Simulation summary

Compound & Space group & Theory & Result \\
\hline
Er1 S8 Tl4 Y3 & R$\bar{3}$m, rhombohedral & r²SCAN+rVV10 shifted to the HSE06 gap & long-wavelength refractive index 2.57; ε$_{inf}$ 6.59; real part of the complex refractive index at 589 nm 2.74; double refraction at long wavelengths 0.088; birefringence (λ = 589 nm) 0.109; direct optical absorption onset E$_{onset}$ at 1 μm⁻¹ 3.33 eV \\
ordered Hg$_{0.75}$Cd$_{0.25}$S & Pmn2$_1$, orthorhombic & r²SCAN+rVV10 shifted to the HSE06 gap & long-wavelength refractive index 2.74; ε$_{inf}$ 7.49; real part of the complex refractive index at 589 nm 2.69; double refraction at long wavelengths 0.023; birefringence (λ = 589 nm) 0.026; direct optical absorption onset E$_{onset}$ at 1 μm⁻¹ 0.91 eV \\
MgAl2GeN4 & I-42m & r²SCAN shifted to the HSE06 gap & long-wavelength refractive index 2.06; ε$_{inf}$ 4.25; real part of the complex refractive index at 589 nm 2.10; double refraction at long wavelengths 0.033; birefringence (λ = 589 nm) 0.036; Abbe coefficient 35 \\
F9 Ni2 Pb1 Tl3 & P$\bar{3}$m1, trigonal & r²SCAN+U shifted to the HSE06 gap & long-wavelength refractive index 1.85; ε$_{inf}$ 3.41; real part of the complex refractive index at 589 nm 1.89; double refraction at long wavelengths 0.002; birefringence (λ = 589 nm) 0.001; Abbe coefficient 30 \\